Computed values

Rb2CuTaS4 (Fddd); r2SCAN with independent particles and HSE06's gap, where absorption reaches 1 per μm (remark: by direct transitions alone, 0.35 eV above the indirect gap); E(α = 1 μm⁻¹): 3.32 eV
HgZn3 (Pnma); r2SCAN; net spin moment: 0.00 μB per atom
Li2CuAlP2 (I-42d); HSE06; calculated lowest direct bandgap: 1.56 eV
Be10P2Se7 (P42/nmc); r2SCAN+rVV10 with independent particles and HSE06's gap, where absorption reaches 1 per μm (remark: 1.27 eV above the gap); E(α = 1 μm⁻¹): 2.99 eV